{"formula": "RhRuAl2", "sg": "P4/mmm", "xc": "DFT (PBE)", "density of states within about 0.2 eV of the Fermi level [states/eV per atom]": 0.406, "mean Fermi velocity [10⁵ m/s]": 5.767}
{"formula": "Sn2GeC5", "sg": "Pmm2", "xc": "PET-OMAD-S (machine-learned potential)", "energy of formation [eV/atom]": 0.72}